DFT results

GaBeAsTe [Pmn2_1, #31] / DFT (r2SCAN) / density: 5.15 g/cm³ / energy above competing phases: 11 meV/atom / cohesive energy: 3.39 eV/atom
Ta2La3N6 [I4/mmm, #139] / DFT-PBE / density: 8.50 g/cm³ / cohesive energy: 6.91 eV/atom / states at Fermi level: 0.19 per eV per atom
ReCl4 [C2] / r2SCAN+rVV10 / density: 4.28 g/cm³ / energy above competing phases: 16 meV/atom / cohesive energy: 3.53 eV/atom
ZnBaBr4 [I-42m, #121] / r2SCAN+rVV10 / density: 4.29 g/cm³ / energy above competing phases: 22 meV/atom / cohesive energy: 3.40 eV/atom
LuHf2TaO8 [P2] / DFT (r2SCAN) / density: 9.40 g/cm³ / energy above competing phases: 51 meV/atom / cohesive energy: 7.59 eV/atom
Ba7O2(O2)5 [Cmcm] / DFT (r2SCAN) / density: 5.58 g/cm³ / energy above competing phases: 10 meV/atom / cohesive energy: 4.76 eV/atom
SnCrCs2Cl6 [Fm-3m, #225] / DFT-PBE / density: 3.54 g/cm³ / energy above competing phases: 52 meV/atom / cohesive energy: 3.19 eV/atom / states at Fermi level: 0.25 per eV per atom
YTeCl [Pmmn, #59] / r2SCAN+rVV10 / density: 4.24 g/cm³ / cohesive energy: 4.81 eV/atom
Pb3Mg5K2 [I4/mmm, #139] / DFT (r2SCAN) / density: 4.58 g/cm³ / energy above competing phases: -27 meV/atom / cohesive energy: 2.10 eV/atom / states at Fermi level: 0.34 per eV per atom
MoTeO6 [R-3] / DFT (r2SCAN) / density: 5.50 g/cm³ / energy above competing phases: 56 meV/atom / cohesive energy: 4.56 eV/atom
TbB3O6 [Ibam, #72] / DFT-PBE / density: 4.72 g/cm³
Ni2BaF6 [Fm-3m, #225] / DFT-PBE / density: 4.68 g/cm³ / energy above competing phases: 18 meV/atom / cohesive energy: 4.47 eV/atom